DFT results

| Formula | Symmetry | Theory | Remark | Mixing enthalpy with respect to Fm-3m PbSe and Fm-3m PbTe [meV per atom] |
|---|---|---|---|---|
| cubic ordered PbTe$_{0.75}$Se$_{0.25}$ | Pm-3m, no. 221 | GGA-PBEsol | doubtful: the cell and its end members may not have kept one structure | 23.02 |
| tetragonal ordered PbTe$_{0.5}$Se$_{0.5}$ | P4/mmm, no. 123 | GGA-PBEsol | - | 31.60 |